DFT results

Calculations on tetragonal InPt2Hf2Sb (I-42d, #122) with DFT-PBE yield a mean atomic volume of 22 A^3/atom.
Calculations on rodolicoite (FePO4) with r2SCAN+U yield a crystallographic density D_x of 3.02 g/cc. In experiments on it, the density is 3.05 g/cm³ (α, trigonal, 298 K, average of several determinations, X-ray crystal structure).
With DFT (r2SCAN), we obtain for a (21-31)-oriented hexagonal InMgLa surface (P-62m, #189) a surface energy σ of 1.0 J m⁻².
With DFT (r2SCAN), we obtain for orthorhombic GaCo2Y2 (Immm, #71) (NM calculation) a mean atomic volume of 18 A^3/atom.
Calculations on monoclinic OsSbTe (P21/c, #14) with DFT (r2SCAN) yield a G of 87 GPa and a Young's modulus E of 212 GPa.
With DFT (r2SCAN), we obtain for orthorhombic Al2BiLaO6 (Pmc21, #26) a mean atomic volume of 11 A^3/atom.
With DFT (r2SCAN), we obtain for LuPdSn (F-43m) a G of 32 GPa and a Young's modulus E of 86 GPa.
Calculations on Gd3Mg5Tl4 (P2/m) with DFT (r2SCAN) yield a crystallographic density D_x of 7.78 g/cc, an E_coh of 2.69 eV per atom and a density of states at the Fermi energy of 0.504 per eV per atom.